crystal & symmetry & theory & remark & magnetization M [Bohr magnetons per atom] \\
\hline
Cr5Rh & P4/mmm & LDA (VWN) & doubtful & 0.4 \\